{"formula": "PbTbCuSe3", "sg": "Pnma", "xc": "HSE06", "remark": "4f levels left out", "calculated minimum direct band gap [eV]": 2.14, "calculated band gap with SOC [eV]": 1.77}
{"formula": "K3In2Te4", "sg": "P1, #1", "xc": "HSE06", "calculated minimum direct band gap [eV]": 1.90, "calculated band gap with SOC [eV]": 1.69}
{"formula": "AgAl3As2Se2", "sg": "P-4m2, #115", "xc": "HSE06", "calculated minimum direct band gap [eV]": 2.11}
{"formula": "K2Zn3SiAs4", "sg": "C222", "xc": "HSE06", "calculated minimum direct band gap [eV]": 1.02, "calculated band gap with SOC [eV]": 0.93}